[r2SCAN+rVV10//rev-vdW-DF2] MoOCl4 adsorbed on O-precovered (14.8 nm⁻²) Si-terminated Mo3Si(110), slab cell with a surface area of 1.35 nm² (remark: the same calculation in rev-vdW-DF2 missed its lab check on clean surfaces; the surface itself rearranges; an adsorbed state may be short-lived; only a state on top of the layer, and a chemisorbed one may have been missed; it may split as it lands; the layer has a lower arrangement that the search missed): surface binding energy of the adsorbate, Eb (negative if bound) = -0.61 eV
[optB88-vdW//rev-vdW-DF2] CH3 on Al/Ni-terminated NiAl(110) with 3.2 preadsorbed CH2CHCH2 per nm², slab cell with a surface area of 0.94 nm² (remark: the same calculation in rev-vdW-DF2 missed its lab check on clean surfaces): surface binding energy of the adsorbate, Eb (negative if bound) = -1.66 eV, change in adsorbate binding energy from the clean surface (positive = weakened, negative = strengthened) = -0.07 eV
[ωB97M-V//r2SCAN+rVV10] H2O2 adsorbed on chlorinated monoclinic HfO2(-111), with 2.3 terminal Cl and 6.9 bridging Cl per nm², coverage 0.76 per nm², intact (remark: not checked against measurements): adsorption energy, negative when adsorption is favourable = -0.42 eV
[rev-vdW-DF2] RhCl(PF3)2 adsorbed on the Rh(111) surface precovered with 7.6 × 10^14 CO/cm², slab cell with a surface area of 1.57 nm² (remark: this method missed its lab check on clean surfaces): surface binding energy of the adsorbate, Eb (negative if bound) = -2.56 eV
[r2SCAN+rVV10] SiMe3(NMe2) adsorbed on β-Si3N4(10-10) with 4.5 NH2 and 4.5 NH per nm², coverage 0.76 per nm², intact (remark: not checked against measurements): adsorption energy, negative when adsorption is favourable = -0.70 eV
[optB88-vdW//rev-vdW-DF2] Co(CO)4 adsorbed on Cl-precovered (8.1 nm⁻²) Si-terminated CoSi2(111), slab cell with a surface area of 1.12 nm² (remark: the same calculation in rev-vdW-DF2 missed its lab check on clean surfaces; the surface itself rearranges): surface binding energy of the adsorbate, Eb (negative if bound) = -0.49 eV
[rev-vdW-DF2//r2SCAN+rVV10] HNMe2 adsorbed on GaN(10-10), with one NH2 on each top Ga and one H on each top N, molecular adsorption, coverage 1.01 nm⁻² (remark: not checked against measurements): adsorption energy, negative when adsorption is favourable = -0.51 eV
[rev-vdW-DF2] Mo(CH2CHCHCH2)3 adsorbed on Mo(110) already carrying 11.4 O adatoms per square nanometre, slab cell with a surface area of 1.75 nm² (remark: this method missed its lab check on clean surfaces; the layer has a lower arrangement that the search missed): surface binding energy of the adsorbate, Eb (negative if bound) = -2.02 eV